| Compound | Space group | System | Functional | Formation energy [eV/atom] |
|---|---|---|---|---|
| BaSr3Sb2O | I4mm | - | r2SCAN+rVV10 | -1.86 |
| O13Ti8 | R-3 | - | r2SCAN | -3.19 |
| Au6CuIn2 | P42/mnm | - | r2SCAN | -0.12 |
| GaLiMo2O8 | P-1 | - | r2SCAN | -2.15 |
| Li3O6SbZn2 | C2/m | - | HSE06 | -1.75 |
| ordered YGa1.5Al1.5B4O12 | P1 | - | r2SCAN | -2.84 |
| Al16Ba7CdO32 | P1 | no spin | r2SCAN0 | -3.29 |
| Hg7Mg8O16Sn | C2/m | - | B3LYP | -1.59 |
| Ag2SnTe2S | Cmc21 | - | HSE06+D3 | -0.15 |
| Ag8Cd3Ga8S32SrZn12 | P1 | - | r2SCANh | -0.85 |
| Mo15O48TiY16 | P-1 | - | r2SCAN | -2.85 |
| NaZn2F5 | Cmcm | - | r2SCAN+rVV10 | -2.69 |